| Crystal | Symmetry | Case | Method | Remark | Result |
|---|---|---|---|---|---|
| MoV₄ | R3̄m | (0001) surface, 13.0 Å thin film | PBEsol | - | γ_surf 3.3 J m⁻² |
| GaAl2PSb2 | Cm | (010) surface, 10.5 Å film | r2SCAN+D3(BJ)-ATM | - | conduction band minimum below the vacuum level 4.2 eV |
| Al₆As₅Sb | Pmm2 | Si on the Al site (site 1 of 4), 1 of 12 replaced | r2SCAN+rVV10 | doubtful | substitutional energy 2.0 eV |
| ZnSnO₃ (zinc tin trioxide) | Pnc2 | (010) surface, 3.9 Å thin film | r²SCAN | - | γ_surf 1.4 J m⁻² |
| Zn₄Hg₂SeTe₅ | Cm | neutral Te-on-Hg antisite (next to 2 Se and 2 Te), vs. pure elements, 36 atoms/cell | PBEsol | - | E_form 1.6 eV |
| HfTi5Ga6 | Immm | neutral Ga vacancy (next to 4 Ga, 2 Hf and 6 Ti), 36-atom cell | HSE06 | - | density of states within about 0.4 eV of the Fermi energy 0.495 states/eV per atom |
| IrCaP | I4₁md | (110) surface, 11.7 Å thin film | r²SCAN | - | WF 3.7 eV |
| GaInTe₃ | P2₁/c | (001) surface, 11.0 Å thin film | PET-OMAD-S (machine-learned potential) | - | γ_surf 0.3 J m⁻² |
| BiIn3Sb2Te9 | Cm | sheet, 2 layers | rev-vdW-DF2 | - | calculated lowest direct band-gap energy E_dir 0.459 eV |
| Fe8Al2Si | C2/m | (001) surface, 10.6 Å film | PBEsol+DMFT | - | largest long-lived d-shell local moment in the paramagnetic state 2.282 Bohr magnetons; max. instantaneous d moment 2.573 Bohr magnetons |
| Ag₂SrTe₂ | C2/c | (110) surface, 9.7 Å thin film | r2SCAN+D3(BJ)-ATM | - | γ_surf 0.4 J m⁻² |
| Ni₂PdPt₂Fe₅ | P4mm | Mo on the Fe site (next to 4 Fe and 8 Ni), 20% Mo-doped | LAK | - | density of states within about 0.4 eV of the Fermi energy 0.615 states/eV per atom; spin polarization around the Fermi energy -43.76 %; total spin moment per cell 15.21 Bohr magnetons; largest atomic spin magnetic moment 3.292 Bohr magnetons |